Computed values

bare Si₀.₅Ge₀.₅(100) slab whose surface dimers are buckled with p(2×2) periodicity, reaction Ge2H6 → GeH2(GeH3)* + H*, 1.22 nm² supercell
functional: r²SCAN+rVV10
remark: not checked against measurements; one random arrangement of the alloy
reaction energy from the separated reactants to the adsorbed products: -2.15 eV